Calculated properties

vitreous SiO₂, one H2O molecule, at the migration bottleneck of one glass model, inside a ring with 8 Si and 8 O members, centred 2.16 Å from the nearest atom before gas insertion, tightest contact 2.00 Å from guest H to host O | r²SCAN on r²SCAN+rVV10 geometries (remark: the same calculation in r2SCAN+rVV10 missed its lab check on average over such films; a learned potential made the glass) | barrier to permeation (highest point of the easiest path through the glass, relative to the free gas): 0.30 eV | barrier to diffusion (highest point of the easiest path through the glass, relative to the lowest site): 0.65 eV